DFT results

Task: estimate the RPBE//r2SCAN+rVV10 result for the reaction Ga* + 3 F* + 3 CH4(g) → Ga vacancy + Ga(CH3)3(g) + 3 HF(g) at a top Ga atom (originally bonded to 5 F) on 5-coordinated surface site of GaF3 (01-12) (2.01 nm² surface cell) (remark: r2SCAN+rVV10 missed its lab check on which materials etch).
Answer: overall energy of reaction per atom etched 5.15 eV

Task: estimate the ωB97M-V//r2SCAN+rVV10 result for the reaction Al* + 3 F* + 2 Sn(acac)2(g) → Al vacancy + AlF(acac)2(g) + 2 SnF(acac)(g) at a top Al atom (originally bonded to 3 F and 3 O) on fluorinated α-Al2O3 (0001) surface with an F coverage of 10.2 nm⁻² (for a reconstructed variant of the surface, lateral cell area 1.37 nm²) (remark: r2SCAN+rVV10 missed its lab check on which materials etch; the starting site has a lower form; the surface has many rebuilt forms, and lower ones may exist).
Answer: overall energy of reaction per atom etched 3.11 eV

Q: What does HSE06-D3(BJ)//r2SCAN+rVV10 give for the reaction Sn* + 4 F* + SiI4(g) → Sn vacancy + SnF3I(g) + SiFI3(g) at a top Sn atom (originally bonded to 6 F) on SnF4 surface with (001) orientation (1.65 nm² surface cell) (remark: r2SCAN+rVV10 missed its lab check on which materials etch)?
A: The overall energy of reaction per atom etched is 2.81 eV.

Q: What does RPBE//r2SCAN+rVV10 give for the reaction Hf* + 4 F* + 4 SiI4(g) → Hf vacancy + HfI4(g) + 4 SiFI3(g) at a top Hf atom (originally bonded to 5 F and 1 O) on F-covered amorphous HfO2 (6.7 F atoms/nm²) (1.19 nm² surface cell) (remark: r2SCAN+rVV10 missed its lab check on which materials etch; one patch of a glass that a learned potential made; the surface is metastable, as it has a lower form)?
A: The overall energy of reaction per atom etched is 1.07 eV.

Q: What does RPBE//r2SCAN+rVV10 give for the etch reaction Ru(s) + 2 Hhfac(g) → Ru(hfac)2(g) + H2(g) of solid Ru (space group P63/mmc) (remark: only r2SCAN+rVV10 has a lab check's verdict)?
A: The overall energy of reaction per atom etched is 2.15 eV.

Q: What does HSE06-D3(BJ)//r2SCAN+rVV10 give for the reaction Al* + 3 F* + 3 CH4(g) → Al vacancy + Al(CH3)3(g) + 3 HF(g) at a top Al atom (originally bonded to 5 F) on AlF3 in amorphous form (1.39 nm² surface cell) (remark: r2SCAN+rVV10 missed its lab check on which materials etch; one site of one small amorphous model)?
A: The overall energy of reaction per atom etched is 9.51 eV.

Task: estimate the rev-vdW-DF2//r2SCAN+rVV10 result for the etch reaction ZnO(s) + 2 HCl(g) + PMe3(g) → ZnCl2(PMe3)(g) + H2O(g) of ZnO (bulk) (space group P63mc) (remark: only r2SCAN+rVV10 has a lab check's verdict).
Answer: overall energy of reaction per atom etched -1.10 eV

Q: What does ωB97M-V//r2SCAN+rVV10 give for the reaction Co* + 2 Cl* + HCOOH(g) → Co vacancy + CoCl(HCOO)(g) + HCl(g) at a top Co atom (originally bonded to 5 Cl) on CoCl2 surface with (10-14) orientation (1.49 nm² surface cell) (remark: r2SCAN+rVV10 missed its lab check on which materials etch)?
A: The overall energy of reaction per atom etched is 3.28 eV.

Q: What does HSE06-D3(BJ)//r2SCAN+rVV10 give for the reaction In* + 3 F* + 3 HCOOH(g) → In vacancy + In(HCOO)3(g) + 3 HF(g) at a top In atom (originally bonded to 3 O and 3 F) on fluorinated bixbyite In2O3(111), with 3.4 F per nm² (1.78 nm² cell) (remark: r2SCAN+rVV10 missed its lab check on which materials etch)?
A: The overall energy of reaction per atom etched is 4.79 eV.

Q: What does ωB97M-V//r2SCAN+rVV10 give for the reaction Hf* + 4 F* + 4 C2H6(g) → Hf vacancy + Hf(C2H5)4(g) + 4 HF(g) at a top Hf atom (originally bonded to 6 F) on HfF4 surface with (100) orientation (1.52 nm² surface cell) (remark: r2SCAN+rVV10 missed its lab check on which materials etch)?
A: The overall energy of reaction per atom etched is 13.63 eV.

Task: estimate the ωB97M-V//r2SCAN+rVV10 result for the reaction Hf* + 4 F* + 3 H2(g) → Hf vacancy + HfH3F(g) + 3 HF(g) at a top Hf atom (originally bonded to 6 F) on HfF4 in amorphous form (1.39 nm² surface cell) (remark: r2SCAN+rVV10 missed its lab check on which materials etch; one site of one small amorphous model).
Answer: overall energy of reaction per atom etched 9.59 eV

Q: What does RPBE//r2SCAN+rVV10 give for the etch reaction ScF3(s) + Hacac(g) → ScF2(acac)(g) + HF(g) of ScF3 (bulk) (space group Pm-3m) (remark: only r2SCAN+rVV10 has a lab check's verdict)?
A: The overall energy of reaction per atom etched is 1.81 eV.